With r²SCAN+rVV10, we obtain for a slab model of the tetragonal ZrO2 (101) surface (P42/nmc, free-standing, 6 cation layers) (indexed to lattice parameters 3.6, 3.6 and 5.2 Å, clean slab, each 45 Å² surface cell containing 1 O vacancy and 2 Sc on outermost-layer Zr sites) (remark: not checked against measurements) a mean effective coordination number of Sc of 5.45, a mean bond length of Sc of 2.138 Å, a mean Bader charge of Sc of 2.12 e, a shortest distance from Sc to Sc of 3.41 Å, a shortest distance from Sc to O vacancy of 2.18 Å and a mean change in the bond vectors far from the dopants of 0.01 Å.

Calculations on a free-standing (100) film of 6 cation layers cut from β (C2/m) Ga2O3 (indexed on a 12.2 × 3.0 × 5.8 Å cell, 2×1 cell, bare, doped with 1 Sc for Ga per 35 Å² cell, dopants in the second cation layer) with r²SCAN+rVV10 (remark: not checked against measurements) yield a mean effective coordination number of Sc of 5.8, a mean bond length of Sc of 2.078 Å, a mean Bader charge of Sc of 2.12 e and a mean change in the bond vectors far from the dopants of 0.00 Å.